First-principles data

Ga2S2Te (space group No. 109), uniaxial [100] strain of +1%
functional: DSH
calculated minimum direct energy gap: 3.570 eV

Zn2Al2Te5 (space group P-3m1)
functional: HSE06+D3(BJ)
remark: doubtful
calculated minimum direct energy gap: 0.513 eV

PtSnSe3 (space group No. 12)
functional: rev-vdW-DF2
average volume per atom: 26.8 Å³ per atom

Ti2SiMoC4 (space group No. 156), -1% (0001) biaxial strain
functional: DFT-r2SCAN
electronic DOS in a window of about ±0.4 eV centered on the Fermi energy: 0.359 states/eV per atom
energy relative to the unstrained structure: 2.612 meV/atom
half-trace of the in-plane stress tensor (compression negative): -3.366 GPa

C10H4Br2N4S4 (space group P21/c), at 1 GPa
functional: rVV10
calculated electronic band gap: 1.17 eV

Ba2BiI (space group R-3m)
functional: DFT-PBEsol
average volume per atom: 44.7 Å³ per atom

ordered In0.5Al0.5P0.5As0.5 (space group No. 25), at p = 6 GPa
functional: DFT-PBEsol
static dielectric constant: 12.2

W3NbS7Se, free-standing 2D crystal
functional: GFN1-xTB (tight binding)
electronic DOS in a window of about ±0.2 eV centered on the Fermi energy: 0.543 states/eV per atom

ZrPtSSe3 (space group No. 8)
functional: M06
calculated electronic band gap: 2.00 eV

Ti5Cu3Pt2 (space group No. 156)
functional: DFT-PBEsol
electronic DOS in a window of about ±0.2 eV centered on the Fermi energy: 0.912 states/eV per atom

MgCrRh4Ga2 (space group No. 123)
functional: HISS
magnetic moment per atom: 0.00 μB/atom

CaHgGe (space group No. 186)
functional: PET-MAD-S 1.6 (machine-learned potential)
wavenumber of the lowest-lying optical phonon at the Brillouin zone centre (negative if imaginary): 57.92 1/cm